First-principles data

HfF4(-111) facet, reaction Hf* + 4 F* + 4 CH3OH(g) → Hf vacancy + Hf(OCH3)4(g) + 4 HF(g) at a top Hf atom (originally bonded to 6 F), periodic surface cell, 1.78 nm² in area by rev-vdW-DF2//r²SCAN+rVV10 (remark: r2SCAN+rVV10 missed its lab check on which materials etch) => overall ΔE per removed atom 4.13 eV